Computed values

baddeleyite (zirconium(IV) oxide), Hᵢ-Hᵢ associate, charge -1, spin 1/2, about C1 symmetry, nucleus: O with 4 Zr at 2.15 to 2.28 Å, 2.16 Å from the atom with the most spin | DFT-HSE06 (remark: this charge is never the stable one) | isotropic ¹⁷O hyperfine coupling a: 1.03 MHz | axial ¹⁷O hyperfine coupling b (A∥ = a + 2b): -6.31 MHz | quadrupole coupling eQVzz/h of ¹⁷O: 0.36 MHz | field-gradient asymmetry η: 0.75 | net spin on the atom (in its Voronoi cell): 0.070 electrons | net p spin on the atom (in its PAW sphere): 0.015 electrons
the reaction NbF3* → NbF2* + F* on Si-terminated NbSi2(10-12) | optB88-vdW//rev-vdW-DF2 (remark: this method puts whole depositions too far uphill; the surface itself rearranges) | reaction energy (each species adsorbed separately): -0.13 eV
gaseous ZrCpCl2, name: dichloro(cyclopentadienyl)zirconium | r2SCAN-D4//ωB97X-D3(BJ) (remark: not checked against measurements) | vertical ionization energy: 6.95 eV | adiabatic ionization energy: 6.89 eV | vertical electron affinity: 0.70 eV
an O vacancy in amorphous InGaZnO4 (cooled at 270 K/ps), 168-atom sample no. 3 | HSE06 (relaxed in HSE06) + transition-state theory with r2SCAN prefactors (remark: a learned potential made the glass; not checked against measurements; corrected for the glass's own relaxation) | activation energy of the defect's diffusivity (charge +2, 100 to 400 °C): 1.33 eV | log10 of the diffusivity's Arrhenius prefactor in cm²/s (charge +2, 100 to 400 °C): -1.9
gas-phase reaction Be(OiPr)2 → Be(OH)(OiPr) + propene | r2SCAN-D4//PBE0-D3(BJ) (remark: not checked against measurements) | activation enthalpy at 298 K (one step): 244.1 kJ/mol
monoclinic hafnium(IV) oxide (P2₁/c), Hᵢ defect, charge 0, spin 1/2, about C1 symmetry, nucleus: Hf with 7 O at 2.04 to 2.25 Å, 4.29 Å from the atom with the most spin | r2SCAN on HSE06 geometries (remark: this charge is never the stable one) | net spin on the atom (in its Voronoi cell): 0.007 electrons
zinc-blende aluminium antimonide, Na_Al defect | DD-RSH-CAM (remark: may be too deep) | zero phonon line (electron capture at charge -1): 0.98 eV | relaxation energy (electron capture at charge -1): 0.16 eV | mean phonon energy (electron capture at charge -1): 28 meV | classical barrier to nonradiative capture (electron capture at charge -1): 1.03 eV | emission peak if radiative (electron capture at charge -1): 0.82 eV | emission width at 300 K (electron capture at charge -1): 0.23 eV
exchange equilibrium [MoO₂(O₂)₂]^2- + H₂O₂ <=> [MoO(O₂)₃]^2- + H₂O in aqueous medium, ligand, in any protonation state: peroxide | r2SCAN-D4/SMD//B3LYP-D4 with 12 explicit outer waters (remark: not checked against measurements, and ωB97M-V/SMD's mean absolute error on binding constants is 1.8 log units) | log10 of the equilibrium constant at 25 °C: 2.0